DFT (r2SCAN) gives Rh2ZnSn (space group Fm-3m) a states at Fermi level with spin-orbit coupling of 0.52 per eV per atom. DFT (r2SCAN) gives Pd4Pt2Zn (space group C2/m) a states at Fermi level with spin-orbit coupling of 1.07 per eV per atom. DFT (r2SCAN) gives Sc4IrPt3 (space group Pmmm) a states at Fermi level with spin-orbit coupling of 0.51 per eV per atom and a cohesive energy with spin-orbit coupling of 5.96 eV/atom. DFT (r2SCAN) predicts that Y4Sn2Ge (space group C2/m) has a states at Fermi level with spin-orbit coupling of 0.49 per eV per atom. DFT (r2SCAN) gives CaYPtAu (space group Amm2) a states at Fermi level with spin-orbit coupling of 0.65 per eV per atom. DFT (r2SCAN) gives Cr3NiPt12 (space group P4/mmm) a states at Fermi level with spin-orbit coupling of 1.19 per eV per atom and a cohesive energy with spin-orbit coupling of 5.06 eV/atom. DFT (r2SCAN) gives VW2Mo (space group P4/mmm) a states at Fermi level with spin-orbit coupling of 0.38 per eV per atom. DFT (r2SCAN) gives CoPtZn2 (space group Fm-3m) a states at Fermi level with spin-orbit coupling of 0.27 per eV per atom and a cohesive energy with spin-orbit coupling of 3.49 eV/atom. DFT (r2SCAN) predicts that Sr2MgPt4Si3 (space group P-4m2) has a states at Fermi level with spin-orbit coupling of 0.50 per eV per atom. DFT (r2SCAN) predicts that TiIrPtAl (space group I-4m2) has a states at Fermi level with spin-orbit coupling of 0.13 per eV per atom and a cohesive energy with spin-orbit coupling of 5.99 eV/atom. DFT (r2SCAN) gives LaPtZn (space group Pnma) a states at Fermi level with spin-orbit coupling of 0.68 per eV per atom and a cohesive energy with spin-orbit coupling of 4.45 eV/atom. DFT (r2SCAN) gives Ta5Ga2Si (space group I4/mcm) a states at Fermi level with spin-orbit coupling of 0.44 per eV per atom. DFT (r2SCAN) predicts that TaAsTe (space group Immm) has a states at Fermi level with spin-orbit coupling of 0.47 per eV per atom. DFT (r2SCAN) gives HfTaB3 (space group Cmcm) a states at Fermi level with spin-orbit coupling of 0.13 per eV per atom and a cohesive energy with spin-orbit coupling of 7.40 eV/atom. DFT (r2SCAN) predicts that V2CrCoIr2Al2 (space group P-4m2) has a states at Fermi level with spin-orbit coupling of 0.38 per eV per atom and a cohesive energy with spin-orbit coupling of 5.29 eV/atom. DFT (r2SCAN) predicts that Zr6AgSb2 (space group P-62m) has a states at Fermi level with spin-orbit coupling of 0.75 per eV per atom. DFT (r2SCAN) gives HfPdAuGa (space group F-43m) a states at Fermi level with spin-orbit coupling of 0.37 per eV per atom. DFT (r2SCAN) predicts that WFe3 (space group Fm-3m) has a states at Fermi level with spin-orbit coupling of 0.66 per eV per atom and a cohesive energy with spin-orbit coupling of 5.23 eV/atom. r²SCAN+rVV10 predicts that Ba2AgPuS5 (space group Cmc21) has a states at Fermi level with spin-orbit coupling of 0.55 per eV per atom. DFT (r2SCAN) gives Sr3Ca4Sn3N2 (space group Cmmm) a states at Fermi level with spin-orbit coupling of 0.14 per eV per atom. DFT (r2SCAN) gives PbCuIrO5 (space group C2/c) a states at Fermi level with spin-orbit coupling of 0.18 per eV per atom. DFT (r2SCAN) gives Ba2Pd6BiAs (space group R-3m) a states at Fermi level with spin-orbit coupling of 0.53 per eV per atom. DFT (r2SCAN) gives Hf2Cr3Si (space group P63/mmc) a states at Fermi level with spin-orbit coupling of 0.80 per eV per atom and a cohesive energy with spin-orbit coupling of 4.75 eV/atom. DFT (r2SCAN) gives Ti8Sn2Bi (space group C2/m) a states at Fermi level with spin-orbit coupling of 0.69 per eV per atom.